Simulation summary

Crystal & Symmetry & Functional & Result \\
\hline
Mn12Rh4N & P2/m & r2SCAN meta-GGA & magnetization M 1.02 μB/atom \\
BaFe4Sb2O12 & #87 & r²SCAN+U & distance between the nearest iron and oxygen atoms 1.95 Å; distance between the nearest antimony and oxygen atoms 1.95 Å; distance between the nearest barium and oxygen atoms 2.78 Å \\
BaGaBi & #156 & r²SCAN+rVV10 & electron effective mass m* 0.31 mₑ \\
Al4CO4 & #36 & r2SCAN meta-GGA & energy separation ΔE to the next valence band 0.00 eV \\